First-principles data

At the HSE06 on r2SCAN+rVV10 geometries level, a free-standing (111) film of 3 cation layers cut from monoclinic (P21/c) ZrO2 (with 4 H2O taken up on each face per 49 Å² cell) (remark: not checked against measurements; sensitive to the arrangement of H; the k-mesh can miss a band edge) shows an average bulk-based EA of the two surfaces of 1.87 eV.
At the one-shot HSE06 on r2SCAN+rVV10 orbitals and geometries level, a free-standing (001) film of 2 cation layers cut from polar orthorhombic (Pca21) Hf0.5Zr0.5O2 (polar axis c, Hf and Zr in alternate planes, with 2 H2O taken up on each face and 1 × (H⁺ taken off on the positive face and H⁺ added on the negative face) per 26 Å² cell) (remark: not checked against measurements; sensitive to the arrangement of H; the k-mesh can miss a band edge) shows an electron affinity of the P+ face measured from the bulk EC of 0.99 eV and an electron affinity from the bulk CBM at the negative polar surface of 1.16 eV.